First-principles data

* otherwise H-covered Si(110), band of the symmetric Si-H stretch of SiH3 bonded to Si (one mode per cell) at the reacting site after the step Si2H6(g) → SiH3* + SiH3* (at two bonded surface atoms (bare Si and bare Ge)), 1.3 nm² cell: rev-vdW-DF2 (remark: the product may have lower forms) mean length of the stretching bonds 1.499 Å
* clean AlN(11-20), reaction Si2H6(g) → SiH3* + SiH3* (dissociative adsorption; SiH3 goes to the N atom and SiH3 to the Al atom) at two bonded surface atoms (bare Al and bare N), 1.07 nm² cell: transition-state theory on rev-vdW-DF2//r²SCAN+rVV10 (remark: r2SCAN+rVV10 missed its lab check on barriers; a higher saddle may lie on the way) log10 of the rate constant of crossing the barrier in s⁻¹ (from the adsorbed state, 1100 °C) 12.3, log10 of the rate constant of crossing the barrier in s⁻¹ (from the adsorbed state, 1350 °C) 12.6
* dimerized (100) surface of Si₀.₅Ge₀.₅ with (2×1) periodicity and one chlorine atom adsorbed on each dimer atom, surface Ge atom (bonded to 3 Ge, and to O of the adsorbate; 3.3 Å below the adsorbate-free surface's top heavy atom) beside reacted O3 (split into 2 × O (on Si) and O (on Ge and Si)), adsorption density 0.82 nm⁻²: PBEsol ΔSCF on r²SCAN+rVV10 geometries (remark: one random arrangement of the alloy; a 3p hole stands in for the 3d one; other products may be lower) core-level Ge 3d5/2 binding energy (from the vacuum level of the adsorbate-free surface, calibrated to one measured line) 35.44 eV, core-level Ge 3d5/2 binding-energy shift (relative to the substrate's own line) 0.48 eV
* rock-salt TiN, Ti-vacancy-assisted migration of Ti-site Mn, path: the lowest for long-range travel: DFT-r2SCAN (remark: not checked against measurements) migration barrier 3.49 eV
* ZB GaAs, Asᵢ, spin-polarized, total moment 0 μB at charge state +1 and 1 μB at charge state 0, not the lowest-energy structure but a metastable one at charge state +1: DD-r²SCAN transition level above valence band (+1/0) 0.30 eV, transition level below conduction band (+1/0) 1.04 eV
* CH₃CH(CH₂)O* → CH₃CHCH₂* + O* on Si/Ti-terminated Ti₅Si₃(0001): RPBE//rev-vdW-DF2 (remark: the program warned about an electronic state; no saddle, as the path falls straight to the products; the top lies below the separated reactants or products) energy of the proposed path's top above the adsorbed reactant -0.09 eV
* orthorhombic ZrSi₂ [Cmcm], Mnᵢ migration, unit cell chosen so that c < a < b: PBEsol on r²SCAN geometries (remark: not checked against measurements) migration barrier (within the (010) plane) 4.03 eV, upper bound on the migration barrier (in all three dimensions) 5.55 eV, solution energy at the highest saddle (against bulk Mn) 3.44 eV
* carbon substituted for silicon at the (131) twin boundary in C54-structured TiSi₂, one impurity atom per 0.73 nm², a being the shortest cell edge and c the longest: DFT-r2SCAN (remark: not checked against measurements; the solute relaxes over 1 Å off that site) segregation energy from its most stable form, off the lattice sites beside an empty Si site, in bulk TiSi2 (negative if bound) (most stable site) -1.52 eV